Calculated properties

Compound & Space group & Case & Theory & Remark & Result & measured \\
\hline
Zn$_{2}$BeCdSe$_{2}$Te$_{2}$ & Cmm2, orthorhombic & - & SevenNet-0+D3(BJ) (machine-learned potential) & - & VRH shear modulus G 15.89 GPa; Young's modulus (Voigt–Reuss–Hill average) 43.54 GPa; Poisson's ratio from the Hill-averaged bulk and shear moduli 0.370; v$_{L}$ (polycrystal) 3.732 km/s; transverse wave speed c$_{T}$ in a polycrystalline solid 1.697 km/s; Debye temperature (elastic) 194.7 K & - \\
TaScC$_{2}$ & P6$_{3}$/mmc, hexagonal & - & PET-MAD-S 1.6 (machine-learned potential) & - & VRH shear modulus G 115.8 GPa; Young's modulus (Voigt–Reuss–Hill average) 291.7 GPa; single-crystal elastic constant C11 364.0 GPa; single-crystal elastic constant C12 88.17 GPa; single-crystal elastic constant C13 141.4 GPa; single-crystal elastic constant C33 357.0 GPa & - \\
Sn$_{8}$Ag$_{3}$Au$_{5}$ & P$\bar{3}$m1, trigonal & - & PET-OMat-S (machine-learned potential) & - & VRH shear modulus G 14.85 GPa; Young's modulus (Voigt–Reuss–Hill average) 41.36 GPa; single-crystal elastic constant C11 75.29 GPa; single-crystal elastic constant C12 60.91 GPa; single-crystal elastic constant C13 46.93 GPa; single-crystal elastic constant C33 124.1 GPa & - \\
cubic TiPbO$_{3}$ & - & constrained to the BaTiO$_{3}$ lattice & PW91 & - & VRH shear modulus G 79.38 GPa; Young's modulus (Voigt–Reuss–Hill average) 201.1 GPa; single-crystal elastic constant C11 230.0 GPa; single-crystal elastic constant C12 100.4 GPa; single-crystal elastic constant C44 90.90 GPa & unstrained TiPbO3 (P4mm): Young's modulus 81 GPa (298 K); unstrained TiPbO3 (cubic paraelectric, Pm-3m): C11 234 GPa (783 K), C44 62 GPa (783 K) \\
PtHfS$_{4}$ & P2/m, monoclinic & - & PET-MAD-S 1.6+D3(BJ) (machine-learned potential) & - & VRH shear modulus G 24.31 GPa; Young's modulus (Voigt–Reuss–Hill average) 60.47 GPa; Poisson's ratio from the Hill-averaged bulk and shear moduli 0.244 & - \\
PdFe$_{2}$Ti & P4mm, tetragonal & - & MACE-MPA-0 (machine-learned potential) & - & VRH shear modulus G 50.51 GPa; Young's modulus (Voigt–Reuss–Hill average) 136.2 GPa; single-crystal elastic constant C11 184.0 GPa; single-crystal elastic constant C12 135.1 GPa; single-crystal elastic constant C13 127.5 GPa; single-crystal elastic constant C33 196.2 GPa & - \\
Nb$_{2}$SrBaO$_{6}$ & P4/mmm, tetragonal & - & MACE-MPA-0 (machine-learned potential) & - & VRH shear modulus G 71.75 GPa; Young's modulus (Voigt–Reuss–Hill average) 187.6 GPa; Poisson's ratio from the Hill-averaged bulk and shear moduli 0.308; v$_{L}$ (polycrystal) 6.537 km/s; transverse wave speed c$_{T}$ in a polycrystalline solid 3.446 km/s; Debye temperature (elastic) 476.8 K & - \\
AgSrSH & P4/nmm, tetragonal & - & SevenNet-0 (machine-learned potential) & doubtful: it relaxed to a cell whose proportions differ from the given one's by over 8% & VRH shear modulus G 19.92 GPa; Young's modulus (Voigt–Reuss–Hill average) 52.91 GPa; single-crystal elastic constant C11 93.47 GPa; single-crystal elastic constant C12 44.51 GPa; single-crystal elastic constant C13 41.84 GPa; single-crystal elastic constant C33 49.41 GPa & - \\
Al$_{2}$NP & P$\bar{4}$m2, tetragonal & constrained to the Ga$_{2}$NP lattice & DFT (PBEsol) & - & VRH shear modulus G 60.23 GPa; Young's modulus (Voigt–Reuss–Hill average) 151.8 GPa; single-crystal elastic constant C11 180.5 GPa; single-crystal elastic constant C12 57.37 GPa; single-crystal elastic constant C13 81.98 GPa; single-crystal elastic constant C33 145.3 GPa & - \\
zinc blende Si$_{0.5}$Ge$_{0.5}$ & F$\bar{4}$3m, cubic & - & r2SCAN meta-GGA & - & VRH shear modulus G 63.75 GPa; Young's modulus (Voigt–Reuss–Hill average) 154.1 GPa; ΔE relative to Cm 8.92 meV/atom; Poisson's ratio from the Hill-averaged bulk and shear moduli 0.209; hardness (Vickers, empirical estimate) 9.626 GPa & - \\
bracewellite (HCrO$_{2}$) & - & - & DFT (PBE) & - & VRH shear modulus G 84.75 GPa; Young's modulus (Voigt–Reuss–Hill average) 210.8 GPa; Poisson's ratio from the Hill-averaged bulk and shear moduli 0.243; v$_{L}$ (polycrystal) 7.683 km/s; transverse wave speed c$_{T}$ in a polycrystalline solid 4.475 km/s; Debye temperature (elastic) 728.9 K & - \\
high cristobalite (SiO$_{2}$) & - & - & DFT (PBE) & - & VRH shear modulus G 53.77 GPa; Young's modulus (Voigt–Reuss–Hill average) 143.5 GPa; single-crystal elastic constant C11 183.2 GPa; single-crystal elastic constant C12 125.0 GPa; single-crystal elastic constant C44 81.05 GPa & SiO2 (amorphous, fused quartz): shear modulus 31 GPa (293 K); SiO2 (amorphous, fused silica): Young's modulus 73.1 GPa (298 K) \\
ordered Ge$_{0.25}$Si$_{0.75}$ & P$\bar{4}$m2, tetragonal & - & WC & - & VRH shear modulus G 57.72 GPa; Young's modulus (Voigt–Reuss–Hill average) 141.1 GPa; single-crystal elastic constant C11 169.7 GPa; single-crystal elastic constant C12 29.31 GPa; single-crystal elastic constant C13 55.82 GPa & - \\
Ta$_{2}$S$_{5}$ & C2/m, monoclinic & - & PET-OMAD-S (machine-learned potential) & doubtful: it relaxed to a cell whose proportions differ from the given one's by over 8% & VRH shear modulus G 33.76 GPa; Young's modulus (Voigt–Reuss–Hill average) 87.72 GPa; Poisson's ratio from the Hill-averaged bulk and shear moduli 0.299; v$_{L}$ (polycrystal) 4.764 km/s; transverse wave speed c$_{T}$ in a polycrystalline solid 2.551 km/s; Debye temperature (elastic) 294.6 K & - \\
Hg$_{3}$Cd$_{3}$S$_{5}$Te & P3m1, trigonal & - & PET-OMat-S (machine-learned potential) & - & VRH shear modulus G 15.35 GPa; Young's modulus (Voigt–Reuss–Hill average) 41.51 GPa; single-crystal elastic constant C11 66.67 GPa; single-crystal elastic constant C12 38.25 GPa; single-crystal elastic constant C13 32.76 GPa; single-crystal elastic constant C33 79.69 GPa & - \\
AlGa$_{3}$N$_{2}$Sb$_{2}$ & Cm, monoclinic & - & PET-MAD-S 1.6 (machine-learned potential) & - & VRH shear modulus G 39.12 GPa; Young's modulus (Voigt–Reuss–Hill average) 101.8 GPa; Poisson's ratio from the Hill-averaged bulk and shear moduli 0.301; v$_{L}$ (polycrystal) 4.895 km/s; transverse wave speed c$_{T}$ in a polycrystalline solid 2.610 km/s; Debye temperature (elastic) 329.1 K & - \\
In3P2As & Imm2 & - & GFN1-xTB (tight binding) & - & VRH shear modulus G 21.44 GPa; Young's modulus (Voigt–Reuss–Hill average) 57.69 GPa; Poisson's ratio from the Hill-averaged bulk and shear moduli 0.346; hardness (Vickers, empirical estimate) 3.237 GPa; v$_{L}$ (polycrystal) 4.293 km/s; transverse wave speed c$_{T}$ in a polycrystalline solid 2.085 km/s & - \\
Y$_{4}$PN$_{3}$ & Pm$\bar{3}$m, cubic & - & optB88-vdW & - & VRH shear modulus G 98.66 GPa; Young's modulus (Voigt–Reuss–Hill average) 235.9 GPa; single-crystal elastic constant C11 276.4 GPa; single-crystal elastic constant C12 55.62 GPa; single-crystal elastic constant C44 91.51 GPa & - \\
L12 Pt$_{3}$Ti & - & - & MACE-MPA-0 (machine-learned potential) & - & VRH shear modulus G 112.0 GPa; Young's modulus (Voigt–Reuss–Hill average) 292.4 GPa; single-crystal elastic constant C11 370.4 GPa; single-crystal elastic constant C12 190.7 GPa; single-crystal elastic constant C44 129.7 GPa; Poisson's ratio from the Hill-averaged bulk and shear moduli 0.305 & - \\
Ni$_{2}$PtFe & R$\bar{3}$m, rhombohedral & - & PET-OMat-S (machine-learned potential) & - & VRH shear modulus G 81.10 GPa; Young's modulus (Voigt–Reuss–Hill average) 214.2 GPa; single-crystal elastic constant C11 337.8 GPa; single-crystal elastic constant C12 146.2 GPa; single-crystal elastic constant C13 122.8 GPa; single-crystal elastic constant C33 335.7 GPa & - \\
Ca$_{2}$AsH & P4/mmm, tetragonal & - & PET-OMAD-S (machine-learned potential) & - & VRH shear modulus G 32.28 GPa; Young's modulus (Voigt–Reuss–Hill average) 78.95 GPa; single-crystal elastic constant C11 97.50 GPa; single-crystal elastic constant C12 32.21 GPa; single-crystal elastic constant C13 17.16 GPa; single-crystal elastic constant C33 99.61 GPa & - \\
AlGaAsP & I2$_{1}$2$_{1}$2$_{1}$, orthorhombic & - & r2SCAN meta-GGA & - & VRH shear modulus G 50.71 GPa; Young's modulus (Voigt–Reuss–Hill average) 126.2 GPa; Poisson's ratio from the Hill-averaged bulk and shear moduli 0.244; hardness (Vickers, empirical estimate) 7.657 GPa; v$_{L}$ (polycrystal) 6.195 km/s & - \\
ZrSiO$_{4}$ & Cmmm, orthorhombic & - & PET-MAD-S 1.6 (machine-learned potential) & - & VRH shear modulus G 136.7 GPa; Young's modulus (Voigt–Reuss–Hill average) 347.1 GPa & ZrSiO4 (zircon, I41/amd): shear modulus 109 GPa (single crystal, 298 K, isotropic average, nonmetamict), Young's modulus 195 GPa (ceramic, 298 K, monolithic, average of four samples, flexure load-deflection) \\
Nb$_{3}$Ta$_{2}$C$_{2}$N$_{3}$ & Amm2, orthorhombic & - & PET-MAD-S 1.6 (machine-learned potential) & - & VRH shear modulus G 179.2 GPa; Young's modulus (Voigt–Reuss–Hill average) 436.8 GPa; Poisson's ratio from the Hill-averaged bulk and shear moduli 0.219; v$_{L}$ (polycrystal) 6.871 km/s; transverse wave speed c$_{T}$ in a polycrystalline solid 4.123 km/s; Debye temperature (elastic) 608.2 K & - \\
ZnMnS$_{2}$ & Cm, monoclinic & - & PET-OMat-S (machine-learned potential) & - & VRH shear modulus G 23.47 GPa; Young's modulus (Voigt–Reuss–Hill average) 62.52 GPa; Poisson's ratio from the Hill-averaged bulk and shear moduli 0.332; v$_{L}$ (polycrystal) 5.080 km/s; transverse wave speed c$_{T}$ in a polycrystalline solid 2.547 km/s; Debye temperature (elastic) 307.5 K & - \\
ZrTaSi2 & R-3m & - & PET-MAD-S 1.6 (machine-learned potential) & - & VRH shear modulus G 54.79 GPa; Young's modulus (Voigt–Reuss–Hill average) 145.3 GPa; single-crystal elastic constant C11 213.3 GPa; single-crystal elastic constant C12 78.90 GPa; single-crystal elastic constant C13 122.3 GPa; single-crystal elastic constant C33 177.6 GPa & - \\
As2Os2O7 & Fd-3m & - & SevenNet-0 (machine-learned potential) & - & VRH shear modulus G 83.78 GPa; Young's modulus (Voigt–Reuss–Hill average) 224.4 GPa; single-crystal elastic constant C11 335.4 GPa; single-crystal elastic constant C12 181.8 GPa; single-crystal elastic constant C44 88.76 GPa; Poisson's ratio from the Hill-averaged bulk and shear moduli 0.340 & - \\
CeSm & P4/mmm, tetragonal & - & PET-OMat-S (machine-learned potential) & - & VRH shear modulus G 20.44 GPa; Young's modulus (Voigt–Reuss–Hill average) 49.69 GPa; single-crystal elastic constant C11 59.79 GPa; single-crystal elastic constant C12 -0.69 GPa; single-crystal elastic constant C13 24.03 GPa; single-crystal elastic constant C33 52.13 GPa & - \\
Pt2GeSi & Pmc21 & - & MACE-MPA-0 (machine-learned potential) & - & VRH shear modulus G 53.78 GPa; Young's modulus (Voigt–Reuss–Hill average) 145.9 GPa & - \\
ZnCdSSe & P3m1, trigonal & - & PBE+D3 & - & VRH shear modulus G 19.02 GPa; Young's modulus (Voigt–Reuss–Hill average) 52.04 GPa; single-crystal elastic constant C11 87.56 GPa; single-crystal elastic constant C12 51.37 GPa; single-crystal elastic constant C13 49.89 GPa & - \\
NbLuO$_{4}$ & P2$_{1}$, monoclinic & - & MACE-MPA-0 (machine-learned potential) & - & VRH shear modulus G 79.89 GPa; Young's modulus (Voigt–Reuss–Hill average) 208.7 GPa; Poisson's ratio from the Hill-averaged bulk and shear moduli 0.306; v$_{L}$ (polycrystal) 6.112 km/s; transverse wave speed c$_{T}$ in a polycrystalline solid 3.232 km/s; Debye temperature (elastic) 469.7 K & - \\
L12-ordered Au$_{3}$Ag & - & - & PET-OMat-S (machine-learned potential) & - & VRH shear modulus G 17.55 GPa; Young's modulus (Voigt–Reuss–Hill average) 50.25 GPa; single-crystal elastic constant C11 135.6 GPa; single-crystal elastic constant C12 115.9 GPa; single-crystal elastic constant C44 25.85 GPa; Poisson's ratio from the Hill-averaged bulk and shear moduli 0.432 & - \\